Q: What does ωB97M-V/SMD//B3LYP-D4 with no outer waters give for aqueous [Fe(C2O4)3]³⁻ (distorted octahedral, sextet, ligand bound by 6 carboxyl O; ligand, in any protonation state: oxalate)?
A: The Wiberg bond order from Fe to the ligand's carboxyl O is 0.28.